Calculated properties

[r²SCAN+rVV10] cesium rubidium lead arsenide (CsRbPb2As2) (P3m1, trigonal): energy offset between the first and second valence bands = 0.56 eV
[r²SCAN+rVV10] cesium thallium oxide (Cs3TlO3) (C2/m, monoclinic): energy offset between the first and second valence bands = 0.00 eV
[r2SCAN] Ag2La2O2TeS (P4mm, tetragonal): energy offset between the first and second valence bands = 0.00 eV
[r²SCAN+rVV10] MgAs2S4 (C2/m, monoclinic): energy offset between the first and second valence bands = 0.33 eV
[r2SCAN] silver(I) sulfide (P4/nmm, tetragonal): energy offset between the first and second valence bands = 0.00 eV
[r²SCAN+rVV10] NaSrInBr4 (Imma): energy offset between the first and second valence bands = 0.00 eV
[r²SCAN+rVV10] C17H14O2 (Cc, monoclinic): energy offset between the first and second valence bands = 0.19 eV
[r2SCAN] TaO5As (Pnma, orthorhombic): energy offset between the first and second valence bands = 0.00 eV
[r2SCAN] rubidium potassium zirconium oxide (RbKZrO3) (C2/c, monoclinic): energy offset between the first and second valence bands = 0.05 eV
[r²SCAN+rVV10] cesium gold selenide (CsAu3Se2) (P-3m1, trigonal): energy offset between the first and second valence bands = 0.00 eV
[r2SCAN] ε-zinc(II) hydroxide: energy offset between the first and second valence bands = 0.03 eV
[r2SCAN] BaPt2P3 (P21/c): energy offset between the first and second valence bands = 0.07 eV
[r²SCAN+rVV10] Cs2SiBr6 (Fm-3m): energy offset between the first and second valence bands = 0.00 eV
[r2SCAN] NaH2PO4·2H2O (P2_12_12_1, orthorhombic): energy offset between the first and second valence bands = 0.00 eV
[r²SCAN+rVV10] NaPb2BiSe4 (P2/m): energy offset between the first and second valence bands = 0.70 eV
[r2SCAN] CaSrSi2P4 (I-4, tetragonal): energy offset between the first and second valence bands = 1.08 eV
[r²SCAN+rVV10] cesium cadmium arsenide (CsCd4As3) (P4/mmm, tetragonal): energy offset between the first and second valence bands = 0.00 eV
[r2SCAN] thallium(I) metaphosphate (P2_1/c, monoclinic): energy offset between the first and second valence bands = 0.00 eV
[r2SCAN] platinum(IV) pyrophosphate (P-1, triclinic): energy offset between the first and second valence bands = 0.20 eV
[r²SCAN+rVV10] rubidium silver neodymium chloride (RbAgNdCl5) (C2/c, monoclinic): energy offset between the first and second valence bands = 0.05 eV
[r²SCAN+rVV10] strontium aluminum arsenide (Sr3Al2As4) (C2/c, monoclinic): energy offset between the first and second valence bands = 0.37 eV
[r²SCAN+rVV10] C20H10O18Sm2 (P-1, triclinic): energy offset between the first and second valence bands = 0.27 eV
[r2SCAN] potassium magnesium aluminum fluoride (KMg2AlF8) (C2/m, monoclinic): energy offset between the first and second valence bands = 0.00 eV
[r2SCAN] rubidium sodium zinc fluoride (Rb3NaZn2F8) (P-3m1, trigonal): energy offset between the first and second valence bands = 0.00 eV
[r²SCAN+rVV10] Rb2Nd2HfS6 (C2/m): energy offset between the first and second valence bands = 0.00 eV
[r2SCAN] scandium orthoarsenate (Cmcm, orthorhombic): energy offset between the first and second valence bands = 0.00 eV
[r²SCAN+rVV10] intermetallic CsK2Ag3Bi2 (R-3m, rhombohedral): energy offset between the first and second valence bands = 0.00 eV
[r²SCAN+rVV10] barium yttrium tantalum sulfide (Ba2YTaS6) (Fm-3m, cubic): energy offset between the first and second valence bands = 0.00 eV
[r²SCAN+rVV10] potassium thallium palladium bromide (KTlPdBr6) (C2, monoclinic): energy offset between the first and second valence bands = 0.20 eV
[r2SCAN] Ag2SeF6 (C2/m, monoclinic): energy offset between the first and second valence bands = 0.62 eV
[r²SCAN+rVV10] HgAg2GeTe4 (I-4, tetragonal): energy offset between the first and second valence bands = 0.00 eV
[r2SCAN] sodium rhodium tin oxide (Na2Rh2SnO6) (C2/m, monoclinic): energy offset between the first and second valence bands = 0.09 eV